## free pair of neutral chlorine and zirconium atoms, different orbitals for different spins, lowest state found
scalar-relativistic r2SCAN results
expectation value of S² (0.6 Å apart): 0.75
expectation value of S² (0.7 Å apart): 0.75
expectation value of S² (0.8 Å apart): 0.76
expectation value of S² (0.9 Å apart): 0.75
expectation value of S² (1 Å apart): 3.76
expectation value of S² (1.1 Å apart): 0.76

## free pair of neutral silicon and tungsten atoms, different orbitals for different spins, lowest state found
scalar-relativistic r2SCAN results
expectation value of S² (2 Å apart): 2.02
expectation value of S² (2.2 Å apart): 6.17

## free pair of neutral rhodium and barium atoms, different orbitals for different spins, lowest state found
scalar-relativistic r2SCAN results
expectation value of S² (1.4 Å apart): 0.75
expectation value of S² (1.5 Å apart): 0.75
expectation value of S² (1.6 Å apart): 0.75
expectation value of S² (1.8 Å apart): 0.75
expectation value of S² (2 Å apart): 0.75
expectation value of S² (2.2 Å apart): 0.75

## an isolated pair of neutral Lu and Hf atoms, lowest electronic state found, spin-unrestricted
scalar-relativistic r2SCAN results
expectation value of S² (0.4 Å apart): 0.99
expectation value of S² (0.45 Å apart): 1.76
expectation value of S² (0.5 Å apart): 0.76
expectation value of S² (0.6 Å apart): 0.76
expectation value of S² (0.7 Å apart): 0.75
expectation value of S² (0.8 Å apart): 3.76